DFT results

| formula | space group | method | net spin moment [μ_B/atom] |
|---|---|---|---|
| Er2BiN2 | I4/mmm | DFT-PBEsol | 1.1 |